Calculated properties

## F-terminated m-HfO$_2$(-111) (18.3 F nm⁻²), reaction Hf* + 4 F* + 4 HCl(g) → Hf vacancy + HfCl4(g) + 4 HF(g) at a top Hf atom (originally bonded to 6 F; already out on the surface, 6.3 Å from its lattice site), with surface reconstruction, 1.31 nm² surface cell
r2SCAN+rVV10 results
remark: this method missed its lab check on which materials etch; the surface has many rebuilt forms, and lower ones may exist; the surface is metastable, as it has a lower form
ΔE$_{overall}$ per atom removed: 3.36 eV

## β-ZrF$_4$ (100) facet, reaction Zr* + 4 F* + 2 Hacnac(g) → Zr vacancy + ZrF2(acnac)2(g) + 2 HF(g) (acnac = 4-iminopent-2-en-2-olate) at a top Zr atom (originally bonded to 6 F), cell area 1.54 nm²
HSE06-D3(BJ)//r2SCAN+rVV10 results
remark: r2SCAN+rVV10 missed its lab check on which materials etch
ΔE$_{overall}$ per atom removed: 3.00 eV

## GaF3(01-12) with one added GaF3 unit, reaction Ga* + 3 F* + Ga(NMe2)3(g) → GaF2(NMe2)(g) + GaF(NMe2)2(g) at the added Ga atom (originally bonded to 6 F), 2.01 nm² cell
ωB97M-V//r2SCAN+rVV10 results
remark: r2SCAN+rVV10 missed its lab check on which materials etch
ΔE$_{overall}$ per atom removed: 2.32 eV